Computed values

Q: What does HSE06 give for BiOF in P1?
A: The total magnetic moment per atom is 0.00 μB per atom.

Task: estimate the r²SCAN result for Li3BS3 in R3c.
Answer: total magnetic moment per atom 0.00 μB per atom